At the LDA level, W4IrPt3 [Fmm2, no. 42] shows a density of states within about 0.2 eV of the Fermi level of 0.583 states/eV per atom. At the PET-MAD-S 1.6 (machine-learned potential) level, In6N3PAs2 [P3m1] (P3m1 order with 0% unlike pairs) shows an energy relative to the P3m1 order with 33% unlike pairs of -23.70 meV/atom.